First-principles data

With r²SCAN+rVV10, we obtain for the vanadium sulfide VS in P6₃/mmc, hexagonal a computed bandgap energy of 1.16 eV. Calculations on the niobium iron germanide Nb₄Fe₅Ge₃ in Amm2, orthorhombic with r2SCAN (remark: the magnetic order is undecided) yield a magnetization M of 0.19 μB/atom.